Simulation summary

InGaZnO4 in P2/m, Al on Ga's site next to a vacancy of Ga, Ga and Zn ordered in rows, charge -2, spin 1/2, about Cs symmetry, nucleus: In with 6 O at 2.16 to 2.24 Å, 3.08 Å from the atom with the most spin by HSE (remark: the isotropic part lacks core polarization) => principal ¹¹⁵In hyperfine value (smallest in size) -14.3 MHz, principal ¹¹⁵In hyperfine value (middle in size) -14.6 MHz, principal ¹¹⁵In hyperfine value (largest in size) -16.4 MHz
c-indium oxide, interstitial oxygen (O<sub>i</sub>), charge -1, spin 1/2, about C1 symmetry, nucleus: In with 7 O at 2.15 to 2.42 Å, 2.15 Å from the atom with the most spin by HSE (remark: this charge is never the stable one; the isotropic part lacks core polarization) => principal ¹¹⁵In hyperfine value (smallest in size) -131 MHz, principal ¹¹⁵In hyperfine value (middle in size) -136 MHz, principal ¹¹⁵In hyperfine value (largest in size) -147 MHz